DFT results

Q: What does r2SCAN+rVV10 give for rhombohedral Mg3In2S6 (R3)?
A: The elastic shear modulus is 17.0 GPa, the Young's modulus (Y) is 44.5 GPa, the Poisson ratio is 0.31, the volumetric mass density is 3.07 g/cc, the bulk modulus (K) is 39.1 GPa and the A^U is 0.08.

Task: estimate the DFT-r2SCAN result for hexagonal NdAgSn (P6_3mc).
Answer: mean Bader basin volume V_Bader of Nd 21.6 Å^3, mean Bader basin volume V_Bader of Ag 24.2 Å^3 and mean Bader basin volume V_Bader of Sn 30.3 Å^3

Q: What does DFT-r2SCAN give for orthorhombic ScZr2NiAg2Al3 (Amm2)?
A: The ρλ along the worst axis is 32.1 ×10⁻¹⁶ Ω m².

Q: What does DFT-r2SCAN give for tetragonal Pd9Pt2Sb (P4/mmm)?
A: The mean Bader basin volume V_Bader of Pd is 14.8 Å^3, the mean Bader basin volume V_Bader of Pt is 17.2 Å^3 and the mean Bader basin volume V_Bader of Sb is 16.4 Å^3.

Q: What does DFT-r2SCAN give for orthorhombic PbCrO4 (lead chromate) (Pnma)?
A: The ΔE(VB1–VB2) is 0.00 eV.

Task: estimate the DFT-r2SCAN result for triclinic TlSr2OsO6 (P1).
Answer: E_f -1.9 eV/atom

Q: What does DFT-r2SCAN give for Y5Ir4Ag (P4/mmm)?
A: The colour parameter L* is 76, the CIE 1976 a* coordinate is 11, the b* coordinate in CIELAB colour space is 19 and the CIELAB chroma C* is 22.

Task: estimate the DFT-r2SCAN result for monoclinic CuCrSe4 (P2_1/c).
Answer: shortest Se–Se bond length 2.39 Å, Cr–Se nearest-neighbor distance 2.53 Å and Cu–Se nearest-neighbor distance 2.55 Å

Q: What does r2SCAN+rVV10 give for AsTe2 (P-3m1)?
A: The ε2^inter(3 eV) is 3.9 and the ε2^inter(5 eV) is 1.2.

Q: What does DFT-r2SCAN give for trigonal Ba2Sr3Mg4 (P-3m1)?
A: The total magnetic moment per atom is 0.1 Bohr magnetons per atom.

Q: What does r2SCAN+U give for monoclinic Fe6O5F7 (C2)?
A: The VB1–VB2 splitting in the spin channel of the VBM is 1.11 eV and the magnitude of the VBM offset between spin channels is 0.84 eV.

Task: estimate the r2SCAN+rVV10 result for monoclinic K2CaThSe4 (P2/m).
Answer: energy above the hull (EAH) 8 meV per atom, atomization energy per atom 4.62 eV/atom, volumetric mass density 4.57 g/cc and SOC-corrected formation energy -1.965 eV/atom